compound; space group; case; functional; result
Ca₂ScAgS₄; P2/m; under uniaxial strain of +2.4% in the [100] direction; HSE06; "largest Ca–ligand distance in the first coordination shell 2.958 Å; average transverse strain -0.633 %"
CaPdSn₂; Cmcm; at 4 GPa; r2SCAN; "largest Ca–ligand distance in the first coordination shell 3.524 Å; relative change in volume ΔV/V_0 -5.287 %"